Computed values

Crystal & Symmetry & Method & Resistivity times mean free path along worst axis [×10⁻¹⁶ Ω m²] & Spin polarisation of current [%] \\
\hline
Hf1 Ti1 Zr14 & Amm2 & r2SCAN meta-GGA & 30.8 & -3 \\